Simulation summary

Crystal & Space group & Method & Result \\
\hline
ZrCo2Si2 & #139 & r2SCAN meta-GGA & density 6.63 g/cm³; formation energy ΔEcp relative to the most competing phases -51 meV per atom; atomisation energy per atom 5.64 eV/atom; DOS at the Fermi level 0.41 per eV per atom \\
tetragonal Hf2Ge(112)/cubic LaCd(111) junction & - & r²SCAN+rVV10 & interface separation energy 2.89 J/m²; shortest nearest-neighbor distance across the interface 2.75 Å; work function of Hf2Ge minus that of LaCd 1.32 eV \\